According to r²SCAN+U, NiWO4 [I41md] has an elastic shear modulus of 81 GPa and a Young's modulus E of 213 GPa.
According to r²SCAN, Fe9Sn [P4/mmm] has an elastic shear modulus of 60 GPa and a Young's modulus E of 156 GPa.
At the r²SCAN level, Ti5Co2Pd13 [C2/m] shows an elastic shear modulus of 85 GPa and a Young's modulus E of 222 GPa.
At the r²SCAN level, DyPtAu [I4mm] shows an elastic shear modulus of 39 GPa and a Young's modulus E of 106 GPa.
According to r²SCAN, Na3FeSc2Ir2O9 [P-6m2] has an elastic shear modulus of 70 GPa and a Young's modulus E of 179 GPa.
According to r²SCAN, ZrTa4Mn5 [R-3m] has an elastic shear modulus of 112 GPa and a Young's modulus E of 288 GPa.
According to r²SCAN, B44C3 [P1] has an elastic shear modulus of 189 GPa and a Young's modulus E of 442 GPa.
At the r²SCAN level, AuAl [Pnma] (no spin) shows an elastic shear modulus of 28.1 GPa and a Young's modulus E of 77.9 GPa.
At the GGA-PBEsol level, ReTc3 [Pm-3n] shows an elastic shear modulus of 67 GPa and a Young's modulus E of 189 GPa.
According to r²SCAN, Ti5Ge4 [Pnma] has an elastic shear modulus of 86 GPa and a Young's modulus E of 214 GPa.
At the r²SCAN+rVV10 level, InAlSe2 [C2/c] shows an elastic shear modulus of 14 GPa and a Young's modulus E of 36 GPa.
At the r²SCAN level, Heusler Pd2MnAl [Fm-3m] shows an elastic shear modulus of 40 GPa and a Young's modulus E of 109 GPa.
According to r²SCAN, NbCoB [Pmmn] has an elastic shear modulus of 166 GPa and a Young's modulus E of 410 GPa.
At the r²SCAN+rVV10 level, Tl2UO6 [Pbcn] shows an elastic shear modulus of 27.3 GPa and a Young's modulus E of 76.2 GPa.
According to r²SCAN+rVV10, BaAl2Si2O8 [P-3] has an elastic shear modulus of 39 GPa and a Young's modulus E of 102 GPa. As measured, BaAl2Si2O8 (celsian, C2/c) has a Young's modulus of 100 GPa (ceramic).
According to r²SCAN+rVV10, MgZnSe2 [Pmn21] has an elastic shear modulus of 22 GPa and a Young's modulus E of 59 GPa.
At the r²SCAN level, SrIn2Ge6As2 [P-3m1] shows an elastic shear modulus of 43 GPa and a Young's modulus E of 104 GPa.
According to r²SCAN, LiSc2O3 [Cmcm] has an elastic shear modulus of 115 GPa and a Young's modulus E of 281 GPa.
At the r²SCAN level, Lu2Co15Ru2 [R-3m] shows an elastic shear modulus of 75 GPa and a Young's modulus E of 198 GPa.
At the r²SCAN level, Mn2TcSi [I4/mmm] shows an elastic shear modulus of 53 GPa and a Young's modulus E of 144 GPa.
According to r²SCAN, Co2TaO6 [P42/mnm] has an elastic shear modulus of 116 GPa and a Young's modulus E of 302 GPa.
At the r²SCAN level, Nb4CrMn2Be6 [R-3m] shows an elastic shear modulus of 95 GPa and a Young's modulus E of 232 GPa.
At the r²SCAN level, Sr2CoPd2Si [C2/m] shows an elastic shear modulus of 28 GPa and a Young's modulus E of 75 GPa.
At the r²SCAN+U level, In2VO5 [Pna21] shows an elastic shear modulus of 82 GPa and a Young's modulus E of 213 GPa.